{"formula": "Hf₃NbAl₈", "sg": "Cm, No. 8", "case": "silicon-for-aluminum substitution (site 2 of 4), on 1 of 24 sublattice sites", "xc": "r²SCAN+SOC", "mean density of states in a window of roughly ±0.4 eV centred on EF [states/eV per atom]": 0.418}
{"formula": "Ti2Cu3Ga", "sg": "P2/m", "xc": "r2SCAN meta-GGA", "mean density of states in a window of roughly ±0.4 eV centred on EF [states/eV per atom]": 0.682, "spin polarisation near the Fermi level [%]": 8.41, "maximum atom-resolved spin moment [Bohr magnetons]": 0.926}
{"formula": "Hf₄NiSn", "sg": "P4/mcc, No. 124", "xc": "optB86b-vdW", "mean density of states in a window of roughly ±0.4 eV centred on EF [states/eV per atom]": 1.101}
{"formula": "Mg3Y3IrZn2", "sg": "P31m", "case": "neutral Zn vacancy, 27-atom cell", "xc": "r²SCAN+SOC", "mean density of states in a window of roughly ±0.4 eV centred on EF [states/eV per atom]": 0.828}
{"formula": "Y₅SbSe₄", "sg": "C2/m, No. 12", "case": "chlorine-for-selenium substitution (site 2 of 2), on 1 of 20 sublattice sites", "xc": "HSE06 hybrid DFT", "mean density of states in a window of roughly ±0.4 eV centred on EF [states/eV per atom]": 0.428}
{"formula": "Sc₃Hf₅N₈", "sg": "R3̄m, No. 166", "xc": "r2SCAN meta-GGA", "mean density of states in a window of roughly ±0.4 eV centred on EF [states/eV per atom]": 0.247}
{"formula": "Zr₃Co₈Zn", "sg": "Cm, No. 8", "xc": "r2SCAN meta-GGA", "mean density of states in a window of roughly ±0.4 eV centred on EF [states/eV per atom]": 0.875, "spin polarisation near the Fermi level [%]": -39.51, "maximum atom-resolved spin moment [Bohr magnetons]": 1.546}
{"formula": "beta-ZrSi", "sg": "Cmcm", "case": "Sn substituting for Si, 1 in 12", "xc": "r2SCAN meta-GGA", "mean density of states in a window of roughly ±0.4 eV centred on EF [states/eV per atom]": 0.335}
{"formula": "In₃Bi₃Se₈", "sg": "R3̄m, No. 166", "case": "germanium-for-bismuth substitution, on 1 of 6 sublattice sites", "xc": "DFT (PBEsol)", "mean density of states in a window of roughly ±0.4 eV centred on EF [states/eV per atom]": 0.209}
{"formula": "PtPdF₅", "sg": "C2/c, No. 15", "case": "neutral copper interstitial, supercell size: 28 atoms", "xc": "HSE06 hybrid DFT", "mean density of states in a window of roughly ±0.4 eV centred on EF [states/eV per atom]": 0.098, "spin polarisation near the Fermi level [%]": 31.11, "total magnetic moment per cell [Bohr magnetons]": 1, "maximum atom-resolved spin moment [Bohr magnetons]": 1.535}
{"formula": "Si6CSn4Ge", "sg": "P1", "xc": "WC", "mean density of states in a window of roughly ±0.4 eV centred on EF [states/eV per atom]": 0.097}
{"formula": "La2Pt3Zn2", "sg": "P21/m", "xc": "DFT (PBEsol)", "mean density of states in a window of roughly ±0.4 eV centred on EF [states/eV per atom]": 0.514}
{"formula": "Pt2Ni2GeSi", "sg": "P4mm", "case": "neutral Ni-on-Si antisite, 24-atom cell", "xc": "DFT (PBEsol)", "mean density of states in a window of roughly ±0.4 eV centred on EF [states/eV per atom]": 0.535, "spin polarisation near the Fermi level [%]": -25.29, "total magnetic moment per cell [Bohr magnetons]": 1.372, "maximum atom-resolved spin moment [Bohr magnetons]": 0.682}
{"formula": "B2 PdCu", "sg": "Pm3̄m, No. 221", "case": "beryllium-for-copper substitution, on 1 of 16 sublattice sites", "xc": "DFT (PBEsol)", "mean density of states in a window of roughly ±0.4 eV centred on EF [states/eV per atom]": 0.880}
{"formula": "Ti₃VMn₄", "sg": "P4/mmm, No. 123", "xc": "HISS", "remark": "doubtful: the average over energy may be far from the value at the Fermi level itself, and can even change the other way", "mean density of states in a window of roughly ±0.4 eV centred on EF [states/eV per atom]": 0.920}
{"formula": "ZrMnPt₂", "sg": "P4/mmm, No. 123", "case": "neutral manganese on the platinum site, supercell size: 32 atoms", "xc": "r²SCAN+rVV10", "mean density of states in a window of roughly ±0.4 eV centred on EF [states/eV per atom]": 0.539, "spin polarisation near the Fermi level [%]": -67.54, "total magnetic moment per cell [Bohr magnetons]": 26.62, "maximum atom-resolved spin moment [Bohr magnetons]": 3.623}